| compound | space group | case | theory | calculated Eg [eV] |
|---|---|---|---|---|
| Ca3Al2Te6 | #146 | biaxially strained by -3% in the (0001) plane | DD-RSH-CAM | 2.2 |
| CdIn2SiN4 | #121 | at p = 15 GPa | DFT-HSE06 | 1.9 |